Simulation summary

The reaction [CH3O3S]* + Mo(CO)6 → [CH3O3S]Mo(CO)5* + CO at a full inhibitor layer of methanesulfonic acid (bound by MeSO3H + OH* → CH3SO3* + H2O; 3.6 per nm²), less one molecule per cell, on a-Al$_{2}$O$_{3}$ (7.2 OH/nm²) (supercell area 1.11 nm², p$_{gas}$ = 10 Pa) was studied in transition-state theory on ωB97M-V//r2SCAN+rVV10 (remark: not checked against measurements; one patch of a glass that a learned potential made; the slab has a lower form; with estimated vibrations), where its activation energy for reaction out of the adsorbed state from the Arrhenius equation at 250 °C equals 1.46 eV, its log10 of the surface reaction rate constant relative to the adsorbed state, k in s⁻¹, T = 250 °C equals -1.2, its base-10 logarithm of the reverse rate coefficient in s⁻¹ at 250 °C equals 7.4 and its log10 γ (γ = reaction probability per collision) at 250 °C equals -10.7.
Within rev-vdW-DF2, Zn(C2H5)(dmap) adsorbed on Cu(111) (dmap: 1-dimethylamino-2-propoxide) is found to have a shortest adsorbate-to-substrate Zn–Cu bond distance of 2.58 angstrom, a shortest adsorbate-to-substrate O–Cu bond distance of 2.02 angstrom, a Zn-C bond length of the adsorbed species of 2.02 angstrom, a longest intra-adsorbate C-C bond length of 1.53 angstrom, a Zn-O bond length of the adsorbed species of 2.02 angstrom and a C-O bond length of the adsorbed species of 1.42 angstrom.
Within HSE06+D3(BJ)//r2SCAN+rVV10, a supported Ni cluster of 4 atoms on α-SiO$_{2}$(101) (cristobalite) with 4.9 single SiOH/nm² (prior to any reaction with the substrate) (remark: the same calculation in r2SCAN+rVV10 missed its lab check; may include a change of the surface itself; rests on an intact structure that is metastable against reacting with the surface; the program warned about an electronic state; the flat form isn't level) is found to have an energy of the heaped or upright form less the flat-lying form of 0.31 eV.
Within scalar-relativistic CCSD(T), an isolated pair of neutral Si and Fe atoms (lowest electronic state found, relative to the separate atoms) (remark: not checked against measurements) is found to have an interaction energy ΔE$_{int}$ at 1.2 Å of 21.89 eV, an interaction energy ΔE$_{int}$ at 1.3 Å of 13.29 eV, an interaction energy ΔE$_{int}$ at 1.4 Å of 7.874 eV, an interaction energy ΔE$_{int}$ at 1.5 Å of 4.320 eV, an interaction energy ΔE$_{int}$ at 1.6 Å of 1.979 eV and an interaction energy ΔE$_{int}$ at 1.8 Å of -0.730 eV.
Within dielectric-dependent range-separated hybrid r2SCAN, I_S point defect in suspended monolayer 1T-SnS$_{2}$ (remark: such values missed their lab check) is found to have a (+1/0) thermodynamic transition level above the valence band edge of 2.56 eV, a donor ionization energy (+1/0) of 1.02 eV and a CTL (+1/0) w.r.t. vacuum of -5.46 eV.
the gas-phase ion-pair formation e⁻ + SiCl2(NMe3) → SiCl(NMe3)⁺ + Cl⁻ + e⁻ was studied in CCSD(T)//ωB97X-D3(BJ) (remark: not checked against measurements), where its 0 K thermochemical threshold energy equals 6.70 eV.
Within DFT-r2SCAN, the $\mathrm{Al_{Hf}}$–$\mathrm{C_{O}}$ complex in HfZrO$_{4}$ (Pc) (atomically ordered alloy, global-minimum geometry for each charge state q) (remark: the supercell may bias an open shell's anisotropy; not checked against measurements) is found to have a lowest eigenvalue of the elastic dipole tensor in charge state 0 (positive for lattice expansion) of 0.3 eV, a median of the three elastic dipole tensor eigenvalues for the defect with charge 0 (positive when the crystal tends to expand) of 7.0 eV and a P$_{1}$ in the 0 charge state (elastic dipole principal values ordered P$_{1}$ ≥ P$_{2}$ ≥ P$_{3}$, positive for dilatation of the crystal) of 11.9 eV.
Fe on Al's site at the top of the slip by 1/6[11-2] on (111) in Al (Fm-3m) was studied in DFT-r2SCAN, where its d$_{min}$(Fe–X) at the site nearest the fault plane, X = any neighboring atom equals 2.69 angstrom, its shortest bond length of Fe in the bulk-like region away from the fault equals 2.742 angstrom and its relaxation volume far from the fault equals -7.3 Å3.
CH$_{3}$I* → CH$_{3}$* + I* on the Si-terminated tetragonal WSi$_{2}$(112) surface was studied in RPBE//rev-vdW-DF2 (remark: not checked against measurements), where its reaction energy relative to isolated adsorbed species, without coadsorbate interactions equals -2.21 eV.
gaseous Pt(OAc)2 (name: bis(acetato)platinum) was studied in ωB97M-V//ωB97X-D3(BJ) (remark: not checked against measurements; spin-contaminated), where its VDE of the anion equals 3.39 eV.
Within ωB97M-V//ωB97X-D3(BJ), the gas-phase dissociative ionization e⁻ + Ru(allyl)Br(CO) → Ru(allyl)(CO) + Br⁺ + 2 e⁻ (remark: not checked against measurements) is found to have a 0 K thermochemical threshold energy of 15.00 eV.
the first transition state in the aqueous cleavage of the Si-N bond of SiH(OH)2-NHSiH3 (a cluster model of silicon nitride) by HF with H3O⁺ (3 further explicit waters, etchant at 1 mol/L, its parts already together, associative path; at this point: Si-F forms and H transfer) was studied in B3LYP-D4/C-PCM, where its interatomic distance r(Si-N) for the bond to the departing group equals 1.893 angstrom, its imaginary-mode frequency ν$_{i}$ (magnitude) equals 157 cm-1, its Si-F distance (forming bond) equals 2.369 angstrom and its angle between the forming bond and the leaving-group bond equals 173 deg.